DFT results

Q: What does r2SCAN meta-GGA give for the (100) surface of YBiSe in P4/nmm (10.6 Å film)?
A: The mean distance to the nearest neighbour is 2.928 Å, the distance between the film's outermost nuclei is 9.399 Å and the shortest distance between two atoms is 2.700 Å.

Q: What does r2SCAN meta-GGA give for the RuCoNi (1 0 0) surface in C2/m (20.9 Å thick)?
A: The mean distance to the nearest neighbour is 2.478 Å, the distance between the film's outermost nuclei is 18.93 Å and the shortest distance between two atoms is 2.429 Å.